Simulation summary

rVV10 gives monoclinic GaSc<sub>3</sub>SeTe<sub>5</sub> [Pm] a volume per atom of 29.6 Å3/atom. r2SCAN-L predicts that tetragonal K<sub>3</sub>O<sub>4</sub>Br [I4/mmm] has a near-Fermi-level density of states (DOS, window half-width ≈ 0.2 eV) of 1.641 states/eV per atom. rMS-RPBEl predicts that Sc4Sb3S [Cmmm] has a near-Fermi-level density of states (DOS, window half-width ≈ 0.2 eV) of 0.308 states/eV per atom. optB88-vdW predicts that monoclinic FrPtCl<sub>5</sub>F [Cm] (remark: doubtful: it includes the strain energy of another functional's geometry) has an enthalpy of formation of -1.14 eV atom⁻¹. r2SCAN predicts that tetragonal GaAlN<sub>2</sub> [P-4m2] has a theoretical band gap of 3.24 eV. HSE06 gives hexagonal Zr<sub>6</sub>NiIn<sub>2</sub> [P-62m] a near-Fermi-level density of states (DOS, window half-width ≈ 0.2 eV) of 0.891 states/eV per atom, a G<sub>VRH</sub> of 61.15 GPa, an E<sub>Hill</sub> of 154.9 GPa, a c<sub>11</sub> of 191.4 GPa, a c<sub>12</sub> of 80.75 GPa and a c<sub>13</sub> of 66.23 GPa. r2SCAN gives hexagonal Mo<sub>2</sub>Cu<sub>3</sub>Ni [P-6m2] (on the lattice of Mo2Ru3Ni) a lowest zone-centre optic mode frequency (negative when imaginary) of 57.04 cm^-1. PET-OMAD-S (machine-learned potential) predicts that trigonal Mg<sub>5</sub>ZnSe<sub>2</sub>Te<sub>4</sub> [P3m1] has a bulk elastic modulus of 39 GPa.